BaTl2O in P4/nmm
functional: r2SCAN
magnetic moment: 0.0 μB/atom

YNiSi2(131) in No. 63, spin polarization neglected
functional: r2SCAN
surface energy: 1.4 J/m2

BaLaGaO4 in No. 19
functional: HSE06
calculated least direct gap: 5.66 eV
calculated band gap with spin-orbit coupling: 5.63 eV

Li4Be3B3 in No. 229
functional: r2SCAN
formation energy: 0.1 eV/atom